hydroxylated m-HfO$_{2}$(-111) slab with 2.3 singly coordinated and 2.3 bridge-bonded OH groups per nm² of surface, C atom (in C9H21HfO3; bonded to 3 H and C; one of 6 alike) of the adsorbed product of the step O-H* + Hf(OiPr)4 → O-Hf(OiPr)3* + iPrOH, surface coverage 0.76 nm⁻² by HSE06 ΔSCF on r²SCAN+rVV10 geometries (remark: not checked against measurements; the product may have lower forms) -> core-level C 1s binding-energy shift (relative to C bonded to 3 H and C in gaseous Hf(OiPr)4) -0.24 eV
β-Si$_{3}$N$_{4}$(0001) surface with 6.0 NH$_{2}$ and 6.0 NH groups per nm², C atom (in C4H8O; bonded to 2 H and 2 C; one of 2 alike) of reacted butanal (turned into C4H10NO (with NH2 from the slab, on Si)), surface coverage 0.67 nm⁻² by HSE06 ΔSCF on r²SCAN+rVV10 geometries (remark: not checked against measurements; other products may be lower) -> core-level C 1s binding-energy shift (relative to C bonded to 2 H and 2 C in gaseous butanal, 1.52 and 1.52 Å from its heavy neighbours) -1.58 eV
amorphous SiO$_{2}$ with a surface OH density of 4.1 nm⁻², C atom (in CH3O3S; bonded to 3 H and S) of the adsorbed product of the step OH* + MeSO3H → O3SMe* + H2O, surface coverage 0.69 nm⁻² by PBEsol ΔSCF on r²SCAN+rVV10 geometries (remark: not checked against measurements; one small patch, and a learned potential made the glass; the surface is metastable, as it has a lower form; the product may have lower forms) -> core-level C 1s binding-energy shift (relative to C bonded to 3 H and S in gaseous MeSO3H) -0.10 eV
bare RuAl(110) surface, C atom (in CO; bonded to O, and to Ru of the surface; one of 2 alike) of reacted dicobalt hexacarbonyl tert-butylacetylene (split into C10H9Co2O4 (on Al and Ru), 2 × CO (on Ru) and H (on Ru)), surface coverage 1.00 nm⁻² by PBEsol ΔSCF on r²SCAN+rVV10 geometries (remark: not checked against measurements; other products may be lower) -> core-level C 1s binding-energy shift (relative to C bonded to O and Co in gaseous CCTBA, after adding the adsorbate-free surface's work function) -2.58 eV
bare Rh(111), C atom (in C2H5; bonded to 2 H and C, and to 2 Rh of the surface; one of 2 alike) of reacted GaEt3 (split into C2H5Ga (on Rh) and 2 × C2H5 (on Rh)), coverage 1.01 per nm² by RPBE ΔSCF on r²SCAN+rVV10 geometries (remark: not checked against measurements; other products may be lower) -> core-level C 1s binding-energy shift (relative to C bonded to 2 H, C and Ga in gaseous GaEt3, after adding the adsorbate-free surface's work function) -0.54 eV
clean surface of InGaZnO$_{4}$ in the amorphous phase, C atom (in C6H15O3Si; bonded to 3 H and C; one of 3 alike) of reacted Si(OEt)4 (split into C6H15O3Si (on O and Zn) and C2H5O (on Zn)), surface coverage 0.86 nm⁻² by r²SCAN ΔSCF on r²SCAN+rVV10 geometries (remark: not checked against measurements; one small patch, and a learned potential made the glass; other products may be lower) -> core-level C 1s binding-energy shift (relative to C bonded to 3 H and C in gaseous Si(OEt)4) 0.05 eV, initial-state part of the C 1s shift (relative to C bonded to 3 H and C in gaseous Si(OEt)4) 1.14 eV, final-state (screening) part of the C 1s shift (relative to C bonded to 3 H and C in gaseous Si(OEt)4) -1.09 eV
bare (0001) surface of α-Al$_{2}$O$_{3}$, C atom (bonded to 3 H and Al, and to Al of the surface; one of 3 alike) of intact adsorbed AlMe3, surface coverage 0.73 nm⁻² by PBEsol ΔSCF on r²SCAN+rVV10 geometries (remark: not checked against measurements; at best metastable, as a reacted form is lower) -> core-level C 1s binding-energy shift (relative to C bonded to 3 H and Al in gaseous AlMe3) 0.12 eV
(2×2)-O/Ru(0001) (0.25 ML, hcp hollow), C atom (in C7H9Ru; bonded to H, 2 C and Ru; one of 4 alike) of the adsorbed product of the step Ru(EtCp)2 → Ru(EtCp)* + EtCp*, surface coverage 0.99 nm⁻² by PBEsol ΔSCF on r²SCAN+rVV10 geometries (remark: not checked against measurements; the product may have lower forms) -> core-level C 1s binding-energy shift (relative to C bonded to H, 2 C and Ru in gaseous Ru(EtCp)2, 1.43, 1.43 and 2.18 Å from its heavy neighbours, after adding the adsorbate-free surface's work function) 0.26 eV